## PbO (lead oxide), nanosheet, +2.4% uniaxial strain in its plane, at right angles to a shortest lattice vector, other dimensions held
r²SCAN results
direction-averaged hole mass mh (harmonic mean): 2.471 m_0
strain energy Es: 0.754 meV atom⁻¹
in-plane uniaxial stress (+ tensile, − compressive): 0.470 N/m

## hexagonal diamond (C), +2% biaxial strain in the (0001) plane
PBE results
direction-averaged hole mass mh (harmonic mean): 0.458 m_0
strain energy Es: 16.68 meV atom⁻¹
mean in-plane stress σ∥ (positive = tensile): 23.39 GPa
experiment: unstrained C (diamond, Fd-3m): hole mass 1.1 m_e (300 K)

## NaLuO2 (sodium lutetium oxide) in R-3m, no. 166
PBE results
remark: doubtful
direction-averaged hole mass mh (harmonic mean): 0.969 m_0

## ordered Hf0.25Ti0.75O2 in P2, no. 3, +3% biaxial strain in the (001) plane, other dimensions held
r²SCAN results
direction-averaged hole mass mh (harmonic mean): 1.670 m_0
mean in-plane stress σ∥ (positive = tensile): 12.76 GPa

## ZrGeO4 in I41/a, no. 88, +2.25% uniaxial strain along [001]
PBEsol results
remark: doubtful
direction-averaged hole mass mh (harmonic mean): 1.481 m_0

## LaScAl2O6 (lanthanum scandium aluminum oxide) in Fm-3m, no. 225
PBEsol results
direction-averaged hole mass mh (harmonic mean): 0.710 m_0

## MgCu2O4 (magnesium copper oxide) in I41/a, no. 88
GLLB-SC results
remark: doubtful
direction-averaged hole mass mh (harmonic mean): 3.050 m_0

## ordered AlP0.25As0.5Sb0.25 in Pm, no. 6, +1.6% uniaxial strain along [001]
LDA results
remark: doubtful
direction-averaged hole mass mh (harmonic mean): 0.370 m_0

## tetragonal zircon BiVO4, +2.4% uniaxial strain along [110]
GLLB-SC results
direction-averaged hole mass mh (harmonic mean): 0.909 m_0

## Mg3AlGaO6 (magnesium aluminum gallium oxide) in R3m, no. 160
PBE results
remark: doubtful
direction-averaged hole mass mh (harmonic mean): 3.785 m_0

## TiGeO4 in F-43m, no. 216
PBE+U results
remark: doubtful
direction-averaged hole mass mh (harmonic mean): 2.323 m_0

## rock-salt AgCl in Fm-3m, no. 225
GFN1-xTB (tight binding) results
remark: doubtful
direction-averaged hole mass mh (harmonic mean): 0.946 m_0

## Sc3In3AlN7 (scandium indium aluminum nitride) in Cm, no. 8, +2% biaxial strain in the (001) plane
r²SCAN results
direction-averaged hole mass mh (harmonic mean): 0.918 m_0
strain energy Es: 11.89 meV atom⁻¹
mean in-plane stress σ∥ (positive = tensile): 8.297 GPa

## HfZr2TiO8 in C222, -3% uniaxial strain along [100]
r²SCAN results
remark: doubtful
direction-averaged hole mass mh (harmonic mean): 3.257 m_0

## ordered In0.125Ga0.75Al0.125N in Cm, no. 8, +3% uniaxial strain along [100]
PBEsol+D3(BJ) results
direction-averaged hole mass mh (harmonic mean): 0.485 m_0

## Cs2K3NaO2Te in P-4m2, no. 115
r²SCAN results
remark: doubtful
direction-averaged hole mass mh (harmonic mean): 1.127 m_0

## alpha-HGaO2 in Pnma, no. 62
PBEsol results
remark: doubtful
direction-averaged hole mass mh (harmonic mean): 2.675 m_0

## 3C-SiC in F-43m, no. 216, +1.5% uniaxial strain along [110]
PBEsol results
direction-averaged hole mass mh (harmonic mean): 0.490 m_0
strain energy Es: 3.120 meV atom⁻¹
σ_uniaxial (tensile > 0): 6.592 GPa
experiment: unstrained SiC (3C, F-43m): hole mass 0.45 m_e

## Y4S5O in Cm, no. 8
PBEsol results
direction-averaged hole mass mh (harmonic mean): 0.508 m_0

## AlB5N3P3 in C2
PBE+D3(BJ) results
direction-averaged hole mass mh (harmonic mean): 0.543 m_0

## Sr3HfTi2O9 (strontium hafnium titanium oxide) in P4/mmm, no. 123, at 5 GPa
r²SCAN results
direction-averaged hole mass mh (harmonic mean): 1.238 m_0

## Na2CuInP2 (sodium copper indium phosphide) in P-4m2, no. 115
MS2 results
direction-averaged hole mass mh (harmonic mean): 0.231 m_0

## ordered Sc0.5In0.5N in C2/m, no. 12, +0.5% biaxial strain in the (001) plane
LDA results
remark: doubtful
direction-averaged hole mass mh (harmonic mean): 0.580 m_0

## W4SeTe7 in P3m1
optB88-vdW results
remark: doubtful
direction-averaged hole mass mh (harmonic mean): 1.294 m_0

## α-Al2O3, -3.6% biaxial strain in the (0001) plane, other dimensions held
PBE results
direction-averaged hole mass mh (harmonic mean): 1.224 m_0
strain energy Es: 47.08 meV atom⁻¹
mean in-plane stress σ∥ (positive = tensile): -25.26 GPa

## InGa2Al3Sb6 in Pm
PBEsol results
direction-averaged hole mass mh (harmonic mean): 0.098 m_0

## Na2MgSe2 in Ibam, -2.4% uniaxial strain along [001]
LDA results
remark: doubtful
direction-averaged hole mass mh (harmonic mean): 1.022 m_0

## CaGeF4 in P4/nmm, no. 129
LDA results
remark: doubtful
direction-averaged hole mass mh (harmonic mean): 4.445 m_0

## chalcopyrite ZnGeP2 in I-42d, no. 122
PBE results
direction-averaged hole mass mh (harmonic mean): 0.176 m_0
experiment: hole mass 0.5 m_e (260 to 430 K, transport)

## InGa4AlN6 in P3m1, -2% uniaxial strain along [0001]
revPBE results
direction-averaged hole mass mh (harmonic mean): 0.679 m_0

## brookite TiO2 in Pbca, -0.8% biaxial strain in the (010) plane
GFN1-xTB (tight binding) results
direction-averaged hole mass mh (harmonic mean): 2.824 m_0
strain energy Es: 0.998 meV atom⁻¹
mean in-plane stress σ∥ (positive = tensile): -2.061 GPa
experiment: unstrained TiO2 (anatase, I41/amd): hole mass 0.8 m_e

## ordered Mg0.5Zn0.5S0.75Se0.25 in P3m1, no. 156, +2.4% biaxial strain in the (10-10) plane, other dimensions held
PBEsol results
direction-averaged hole mass mh (harmonic mean): 0.567 m_0
strain energy Es: 9.568 meV atom⁻¹
mean in-plane stress σ∥ (positive = tensile): 3.140 GPa